Computed values

Task: estimate the DFT (PBEsol) result for arsenic replacing phosphorus in BaCu5P2Pd (P4/mmm) (1 out of 8).
Answer: density of states within about 0.4 eV of the Fermi level 0.373 states/eV per atom

Q: What does r2SCAN meta-GGA give for Ga substituting for In in Np2Pd2In (P4/mbm) (1 in 6) (remark: not the ground state; doubtful: the cells may be in different spin or electronic states, so their differences needn't come from the stated change)?
A: The density of states within about 0.4 eV of the Fermi level is 0.786 states/eV per atom, the spin polarisation near the Fermi level is 30.94 % and the net spin moment of the cell is 47.22 μB.

Q: What does HISS give for CuGaLaNi (R3m)?
A: The density of states within about 0.4 eV of the Fermi level is 0.520 states/eV per atom.

Q: What does DFT (PBEsol) give for ScCu5 (F-43m)?
A: The density of states within about 0.4 eV of the Fermi level is 0.535 states/eV per atom, the shear modulus (Hill average) is 50.07 GPa, the Young's modulus (Hill average) is 134.2 GPa, the elastic constant C11 is 200.0 GPa, the elastic constant C12 is 109.6 GPa and the elastic constant C44 is 53.61 GPa.